Compound & Symmetry & Case & Method & Remark & Result \\
\hline
HfSnO₄ & P2₁/c & +2% uniaxial strain along [001] & PBEsol & without LO-TO splitting & highest Γ-point phonon frequency 759 cm-1 \\
HfSSe & P3m1 & +1% biaxial strain in the (0001) plane & PBE+D3(BJ) & - & frequency of the lowest Γ-point optical mode (negative values denote imaginary frequencies) 108.1 cm-1 \\
NiClI & - & 2D sheet, +0.5% biaxial strain in its plane & HSE03 & doubtful & conduction band minimum below the vacuum level 4.65 eV \\
Ba₂BiNbO₆ & P4/mmm & at 8 GPa & PBE & - & electronic DOS in a window of about ±0.2 eV centered on the Fermi energy 0.137 states/eV per atom \\